{"compound": "Ba2SbAt", "space_group": "R-3m", "method": "r2SCAN+rVV10 shifted to the HSE06 gap", "refractive index extrapolated to infinite wavelength": 2.52, "ion-clamped dielectric constant": 6.37, "real part of the complex refractive index at 589 nm": 2.99, "long-wavelength birefringence": 0.028, "589 nm birefringence": 0.089, "absorption threshold for vertical transitions at α = 1 μm⁻¹ [eV]": 1.67}